Calculated properties

- hydroxylated α-cristobalite SiO2(101) (single silanols, 4.9 OH/nm²), band of the bend of OH bonded to Si (mixed with the Si-O stretch of OH bonded to Si; motion of the slab's own bonds; 2 modes per cell) at the reacting site before the step O-H* + SiPh(OMe)3 → O-SiPh(OMe)2* + MeOH, 1.6 nm² cell: r²SCAN+rVV10 fraction of the band's vibrational character from the assigned motion 60 %